First-principles data

a single Co adatom on two layers of pseudomorphic Zn on Cu(111) / r²SCAN+rVV10 (remark: the added element's arrangement is assumed) / distance to the nearest Zn atom (at the easiest hop's saddle) 2.27 Å / height above the clean surface's outermost atom (at the easiest hop's saddle) 1.52 Å / Bader charge (at the easiest hop's saddle) 0.13 e / magnitude of its Hirshfeld spin moment (at the easiest hop's saddle) 1.99 μB
amorphous InZnO_x (In/Zn = 1/5), Zn atom (bonded to 4 O at 1.93 to 2.00 Å), sample 3, generated by quenching, no defect introduced / LAK on r²SCAN geometries (remark: such values missed their lab check; a learned potential made the glass) / quadrupole coupling C_Q of ⁶⁷Zn 10.1 MHz
a Ge dangling bond (backed by three Si) near the interface of SiO2 on relaxed Si0.75Ge0.25(001), 0.5 Å into the Si0.75Ge0.25 from interface 2, total charge 0, reaction: Ge• + HCl → Ge-Cl + H / LC-ωPBE (remark: one path at one site in one model; the released atom ends up bonded, not free; not checked against measurements) / forward barrier 1.19 eV / reverse barrier 0.95 eV / reaction energy (final less initial state) 0.25 eV
4H-SiC [P63mc, No. 186], pair made of a germanium-on-silicon substitution and a fluorine-on-carbon substitution, 4H polytype, charge 0, spin 1/2, on the hexagonal site of Si and the quasi-cubic site of C, about C1 symmetry, nucleus: Si with 3 C at 1.83 to 1.85 Å and 1 Si at 2.65 Å, with the most spin / DFT-HSE06 (remark: the isotropic part lacks core polarization) / principal ²⁹Si hyperfine value (smallest in size) -62.3 MHz / principal ²⁹Si hyperfine value (middle in size) -62.4 MHz / principal ²⁹Si hyperfine value (largest in size) -224 MHz
(001)-oriented polar orthorhombic HfO2 (space group Pca2_1) between short-circuited titanium-terminated TiN(111) electrodes, 8 cation planes thick, rock-salt TiN strained to fit the film, abrupt single-domain model, polarization counted from cubic fluorite, with 1 O removed for each outermost cation at its top interface, polarized away from the top interface / r²SCAN+rVV10 (remark: not checked against measurements) / out-of-plane polarization in the film's middle as a share of the bulk's 97 %
beta-Si3N4 [P63/m], Pb on Si's site, charge -1, spin 1/2, about Cs symmetry, nucleus: Si with 4 N at 1.66 to 1.77 Å, 3.08 Å from the atom with the most spin, mean of 2 alike / PBEsol on HSE06 geometries (remark: this charge is never the stable one; the isotropic part lacks core polarization) / isotropic ²⁹Si hyperfine coupling a 3.17 MHz / axial ²⁹Si hyperfine coupling b (A∥ = a + 2b) -1.36 MHz
wurtzite AlN [P63mc], Cr on Al's site, net spin 2 μB at charge +1 and 3 μB at charge 0 / HISS (remark: such values missed their lab check) / relaxation energy (charge +1, from the geometry of charge 0) 0.96 eV / Huang Rhys factor (charge +1, from the geometry of charge 0) 12 / effective phonon energy (charge +1, along the +1/0 configuration coordinate) 77 meV / relaxation energy (charge 0, from the geometry of charge +1) 1.01 eV / Huang Rhys factor (charge 0, from the geometry of charge +1) 13 / effective phonon energy (charge 0, along the +1/0 configuration coordinate) 73 meV
bare GaN (10-10) substrate, surface Ga atom (bonded to 3 N, and to O of the adsorbate; 0.1 Å above the adsorbate-free surface's top heavy atom) beside reacted H2O (split into OH (on Ga) and H (on N)), coverage 1.01 × 10¹⁴ cm⁻² / r²SCAN on r²SCAN+rVV10 geometries (remark: other products may be lower) / Bader charge of Ga (ground state) 1.71 e / Bader charge of Ga (with the core hole, counting its charge) 2.06 e
first transition state in the aqueous cleavage of the Si-Sb bond of SiH2(OH)-SbH2 (a cluster model of antimony-doped silicon) by HF with H3O⁺, 3 further explicit waters, etchant at 1 mol/L, its parts already together, associative path; at this point: Si-F forms and H transfer / B3LYP-D4/C-PCM / Si-Sb distance (bond to the leaving group) 2.599 Å / magnitude of the imaginary frequency 213 cm-1 / Si-F distance (forming bond) 2.134 Å / angle between the forming bond and the bond to the leaving group 89 degrees
oxygen vacancy in amorphous In–Zn–O (In:Zn = 1:3), N = 153 atoms, sample 1 / DFT-HSE06 (remark: a learned potential made the glass; not checked against measurements; corrected for the glass's own relaxation) / long-range migration barrier from the deepest site (charge +2) 1.51 eV
RuAl(110) with 6.0 Cl per nm² on the terrace, etch step *RuCl3 + *Cl → RuCl4(g) (the Ru is an adatom, and takes Cl from the terrace), 1.00 nm² slab cell / r²SCAN+rVV10 (remark: r2SCAN+rVV10's magnetism here may be an artefact; the saddle may be that of another motion) / Bader charge of the reacting Al atom at the transition state 2.17 e / Bader charge of the reacting Cl atom at the transition state -0.70 e
O_i near SiO2/4H-SiC on the polar (0001) and (0001̄) faces (model 3), 4.6 Å deep on the 4H-SiC side of interface 1, Si-face 4H-SiC(0001)/SiO2, 1 C + 1 Si bonds at q = 0, 3 Si bonds at q = -2 / TASK (remark: one site in one model; one charge is only metastable; the same calculation in HSE06 missed its lab check) / transition level above valence band of 4H-SiC (0/-1) 3.28 eV
bare C54-TiSi2(001), Cl atom (bonded to Ti of the surface; Cl-surface Ti 2.31 Å; one of 2 alike) of reacted GeCl4 (split into Ge (on Si) and 4 × Cl (on Ti)), coverage 0.64 per nm² / PBEsol ΔSCF on r²SCAN+rVV10 geometries (remark: not checked against measurements; the thin slab distorts; the surface is metastable, as it has a lower form; other products may be lower) / core-level Cl 2p3/2 binding-energy shift (relative to Cl bonded to Ge in gaseous GeCl4, after adding the adsorbate-free surface's work function) -4.30 eV
amorphous In-Ga oxide (In:Ga = 1:1), H atom (neighbours In at 1.86 Å (which has 4 O), In at 1.97 Å (5 O); nearest O at 2.64 and 2.74 Å) at an O vacancy holding one H (charge -1; as H on metal; the missing O was bonded to 4 In; nearest metals In at 2.0 Å, In at 2.1 Å, In at 2.3 Å, In at 2.4 Å and In at 3.8 Å) / DFT-r2SCAN (remark: such values missed their lab check, which had only other elements; a learned potential made the glass; it may ionize in a larger cell; metals trap two of the electrons, and in HSE06 such forms are almost never as stable as charge +1) / quadrupole coupling C_Q of ²H 0.047 MHz / field-gradient asymmetry η 0.45
In-Ga-Zn oxide (amorphous, 3:1:1 metal atomic ratio), O atom (bonded to 2 In and 1 Ga; 2.72 Å from the defect) at an O vacancy with one H 2.8 Å away (charge -1; as H on metal; the missing O was bonded to 3 In and 1 Ga; the metals nearest to the vacant site are Ga at 1.4 Å, In at 2.0 Å, In at 2.5 Å, In at 3.6 Å and Ga at 3.9 Å) / DFT-r2SCAN (remark: such values missed their lab check; a learned potential made the glass; metals trap two of the electrons, and in HSE06 such forms are almost never as stable as charge +1) / quadrupole coupling C_Q of ¹⁷O 3.78 MHz / field-gradient asymmetry η 0.37
beta-Ga2O3 [C2/m, No. 12], pair made of interstitial hydrogen and a carbon-on-oxygen substitution, O site in a shell of 3 Ga, mean radius 1.91 Å, charge states +1 and 0 with net moments of 0 μB and 1 μB respectively, the +1 state being metastable / DD-r²SCAN (remark: a lower electronic state was found; one charge is never the lowest (negative U); one vibration describes it poorly; from an extrapolated curve; such barriers missed their lab check, and real ones can be far lower) / classical capture barrier from the configuration-coordinate curves (electron capture at charge +1) 0.83 eV / Marcus capture barrier (electron capture at charge +1) 0.08 eV
initially bare ZrN(100), after adsorbing 1.2 Br per nm², reaction 1/2 Br2(g) → Br(surface), 0.84 nm² cell / RPBE//r²SCAN+rVV10 (remark: not checked against measurements) / mean reaction energy (from zero up to this coverage) -2.59 eV
Li and Ga co-doped wurtzite ZnO (16.7% and 16.7% of cation sites, respectively), zero external stress, single Zn32Li8Ga8O48 SQS cell, concerted ferroelectric switching via layered hexagonal geometry / HSE06 on r²SCAN+rVV10 geometries (remark: not checked against measurements) / switching barrier 92.2 meV per formula unit
forward step from cyclo[CH2CH2CH2CH2CH2]* to cyclo[CH2CH2CH2CH2CH]* + H* on the Al/Cu-terminated (101) surface of θ-CuAl2 / optB88-vdW//rev-vdW-DF2 (remark: not checked against measurements) / reaction energy (each species adsorbed separately) 0.23 eV
SiHCl2 adsorbed on Si-terminated CoSi2(111) precovered with 2.7 Me-amd per nm², 1.49 nm² cell, Me-amd: N,N'-dimethylacetamidinate / optB88-vdW//rev-vdW-DF2 (remark: the same calculation in rev-vdW-DF2 missed its lab check on clean surfaces; the layer has a lower arrangement that the search missed; the clean surface's cell may differ in width) / change in adsorption energy from the clean surface (positive if weaker) -0.33 eV
polar Pca2₁ Hf0.5Zr0.5O2 containing Sc on 12.5% of cation sites together with compensating O-site vacancies on 3.12% of O sites, (111) layer under equibiaxial strain of +2%, one Hf14Zr14Sc4O62 special quasi-random cell, domain-wall-free switching through Pbcm with oxygen displaced across the cation layers / DFT-r2SCAN (remark: the same calculation in r2SCAN+rVV10 missed its lab check; the polar phase is strongly distorted; real films switch at far lower fields) / intrinsic coercive field from the path's steepest slope (forward) 21.2 MV/cm / intrinsic coercive field from the path's steepest slope (backward) 16.3 MV/cm
N vacancy near the interface of SiO2 on Si3N4 (model 2), d = 6.3 Å from interface 2 into a-Si3N4, local coordination 3 × Si / TASK (remark: one site in one model; the glass itself may hold the carrier; the defect moves or rebonds away from this site; not converged with the cell's size; the same calculation in HSE06 missed its lab check) / transition level above valence band of amorphous Si3N4 (-1/-3) 3.64 eV
Si [Fd-3m], Pd on Si's site at the Frank partial of interstitial type, Burgers vector 1/3⟨111⟩, line along ⟨110⟩, fault plane (111), core structure: 5/7 ring, with every atom fourfold, one defect per 15.4 Å of line / DFT-r2SCAN (remark: not checked against measurements) / transition level above the bulk valence band (+1/0, in the bulk) 0.24 eV / transition level above the bulk valence band (0/-1, in the bulk) 0.66 eV
zinc cluster (n = 4) on a monolayer MoS2 support, lowest in energy among the heaped or upright isomers / r²SCAN+rVV10 / shortest Zn-Zn distance within the cluster 2.60 Å / shortest distance to a surface S atom 3.11 Å / net Bader charge on the cluster 0.31 e / net Hirshfeld spin moment on the cluster 0.0 μB / adhesion energy against the free cluster frozen in this shape (positive if bound) 0.62 eV